DFT results

yttrium fluoroselenide (Cmcm, No. 63) by r2SCANh → net magnetic moment 0.00 μB per atom
CeMn2Si2 (I4/mmm) by r2SCAN meta-GGA (remark: the magnetic order is undecided) → largest atomic moment 3.44 μB, magnetisation 0.14 T, size of the spin polarisation at Fermi level 21 %, lead of parallel spins over the best other order -98 meV per magnetic atom